| Compound | Space group | System | Theory | Remark | Result |
|---|---|---|---|---|---|
| gaseous YCl2(SH)⁺ | - | doublet, cation of: dichloro(sulfanyl)yttrium | ωB97X-D3(BJ) | - | highest Cl Hirshfeld spin population 0.14; Hirshfeld spin population on the sulfanyl ligand 0.84 |
| a-InGaZnO₄ at a low density of 4.75 g/cm³ | - | O atom (bonded to 1 In, 1 Ga and 1 Zn at 1.81 to 2.03 Å), sample 1, generated by quenching, no defect introduced | r2SCAN with semicore states | such values missed their lab check; a learned potential made the glass | electric quadrupole coupling constant C_Q of the O-17 nucleus 3.70 MHz |
| Al(CH₃O)(CH₃)₂ surface species on an Al₃Ta(110) slab with aluminum termination | - | - | RPBE//rev-vdW-DF2 | the same calculation in rev-vdW-DF2 missed its lab check | ΔE_ads (negative for stable adsorption) -0.99 eV; energy of formation from Al(s), CH₄(g), H₂O(g) and H₂(g) 0.98 eV |
| BH₂N(CH₃)₂* dissociation to BHN(CH₃)₂* + H* at the (110) surface of molybdenum | - | - | rev-vdW-DF2 | - | length of the breaking B-H bond in the transition state 2.03 Å; modulus of the imaginary harmonic frequency of the transition structure on a rigid slab 710 cm^-1; net atomic Bader charges summed over the adsorbate in the transition state -0.76 e; zero-point energy correction to the forward activation energy -0.13 eV |
| Sc-doped layered hexagonal AlN (27.1% of cation sites, layers held flat) | - | lattice-matched in plane to wurtzite (0001), biaxially strained by 0%, one SQS supercell (Al₃₅Sc₁₃N₄₈) | HSE06 on r2SCAN+rVV10 geometries | this method missed its lab check | computed energy band gap (counting any defect levels) 2.77 eV |
| hydroxylated monoclinic HfO2(-111), with 2.3 terminal OH and 2.3 bridging OH per nm² | - | band of the skeletal bend at C bonded to two C and N (mixed with the Hf-N stretch of NH bonded to C and Hf; skeletal bend at Hf bonded to N and six O; the 4th highest in wavenumber of 4 such; one mode per cell) at the reacting site after the step OH* + aniline → NHPh* + H2O, 1.3 nm² cell | rev-vdW-DF2 | such values missed their lab check in r2SCAN+rVV10; the product may have lower forms; less sure, as it couples to atoms that were held | harmonic frequency 352 cm^-1 |
| gas-phase reaction GeH2Br2 → GeH2Br + Br | - | - | CCSD(T)//PBE0-D3(BJ) | - | bond dissociation enthalpy at 298 K 335.4 kJ mol⁻¹ |
| ruthenium aluminide | Pm3̄m | free-standing (110) slab, 0.63 nm thick,, 3 atomic layers thick, top surface covered by an ordered chlorine overlayer at 7.9 atoms nm⁻², T = 300 K, current ∥ [11̄0] | RPBE on rescaled r2SCAN geometries | not checked against measurements; functionals differ widely on its moments; the adsorbed atoms are so close that they probably repel and overlap | conductance per unit width in the ballistic limit 4.05 G₀/nm; ballistic electrical conductance divided by cross-section area 0.489 ×10¹⁵ S/m²; Sharvin conductance per unit area relative to the bulk value 0.369; conductivity relative to bulk at the same constant relaxation time 0.251; ballistic conductance normalized to the clean-film value in the same crystallographic direction 0.559 |
| the gas-phase dissociation FeCpCl⁺ → FeCp + Cl⁺ | - | - | ωB97M-V//ωB97X-D3(BJ) | not checked against measurements; a ground state's spin is unsure; spin-contaminated | E_diss at 0 K 9.46 eV |
| reaction Ti(CH3CH(CH3)O)* → Ti(CH3C(CH3)O)* + H* on Al-terminated γ-TiAl(110) | - | - | rev-vdW-DF2 | this method missed its lab check; the barrier may be too low, as DFT didn't follow the whole path | E_a from the adsorbed reactant 0.77 eV |
| short-circuited WSi₂(001)/Hf₀.₅Zr₀.₅O₂(001)/WSi₂(001) capacitor with a ferroelectric Pca2_1 film and Si-terminated electrodes | - | 8 cation planes thick, ordered alloy, tetragonal WSi2 strained to fit the film, abrupt single-domain model, polarization counted from cubic fluorite, polarized from bottom to top, with one O moved from the film's outermost layer into the electrode at the top interface, one per 53 Å², neutral cell, planes counted from the interface that the polarization points away from | r2SCAN+rVV10 | not checked against measurements | out-of-plane polar off-centering of cations relative to anions in cation plane 2 0.30 Å; out-of-plane polar off-centering of cations relative to anions in cation plane 3 0.31 Å; out-of-plane polar off-centering of cations relative to anions in cation plane 4 0.31 Å; out-of-plane polar off-centering of cations relative to anions in cation plane 5 0.31 Å; out-of-plane polar off-centering of cations relative to anions in cation plane 6 0.32 Å; out-of-plane polar off-centering of cations relative to anions in cation plane 7 0.33 Å |
| zinc-blende GeSi | F4̄3m | Ir(Ge), under the most favourable growth conditions for the dopant, Δμ_Ir = -1.78 eV and Δμ_Ge = 0 eV relative to the elemental phases | r2SCAN with HSE06 band edges | not converged with the cell's size; not checked against measurements | formation energy in the -1 charge state with the Fermi level at the valence band maximum 2.84 eV |
| SiC surface species on a NbSi₂(101̄2) slab with silicon termination | - | - | r2SCAN+rVV10//rev-vdW-DF2 | the same calculation in rev-vdW-DF2 missed its lab check | formation energy (gas-phase references: CH₄, SiH₄, H₂) 0.77 eV |
| bare (100) face of TiN | - | reaction [C4H7O]* + MoCl5 → Cl* + [C4H7O]MoCl4* at a full inhibitor layer of butanal (bound by butanal → C4H7O* + ½ H2; 5.6 per nm²), supercell area 1.78 nm², p_gas = 10 Pa | transition-state theory on optB88-vdW//r2SCAN+rVV10 | not checked against measurements; each molecule is taken to wait as the bound ion; from a constrained structure, not a true saddle; other bonds change too; the top may be a constrained point on the way into the layer; with estimated vibrations | log10(k_rev/s⁻¹) at 400 °C -5.2 |
| amorphous In-Ga-Zn oxide (In:Ga:Zn = 4:2:3) | - | Ga atom (neighbours O at 1.81, 1.87 and 1.93 Å; H at 1.56 Å; nearest metal Zn at 2.87 Å; 1.56 Å from the defect) at an O vacancy holding one H (charge +1; as H on metal; the missing O was bonded to 1 In, 1 Ga and 1 Zn; nearest metals Ga at 1.9 Å, Zn at 2.3 Å, In at 2.6 Å, Zn at 3.0 Å and In at 3.5 Å) | HSE06 ΔSCF on r2SCAN geometries | not checked against measurements; a learned potential made the glass; without the cell's charged background, about 0.2 eV higher per unit of positive charge | core-electron binding energy shift ΔCEBE of Ga 2p from the Ga mean in the defect-free film 0.18 eV |
| Ca2Pd2Cd | Immm | r2SCAN structure, axes a < b < c | r2SCAN with spin–orbit coupling | - | ballistic-limit conductance per cross-sectional area, current crossing the (001) plane 0.398 ×10¹⁵ S/m²; ballistic-limit conductance per cross-sectional area, current crossing the (100) plane 0.604 ×10¹⁵ S/m²; ballistic-limit conductance per cross-sectional area, current crossing the (010) plane 0.507 ×10¹⁵ S/m²; ballistic-limit conductance per cross-sectional area, current crossing the (110) plane 0.586 ×10¹⁵ S/m²; ballistic-limit conductance per cross-sectional area, current crossing the (101) plane 0.601 ×10¹⁵ S/m²; ballistic-limit conductance per cross-sectional area, current crossing the (011) plane 0.490 ×10¹⁵ S/m² |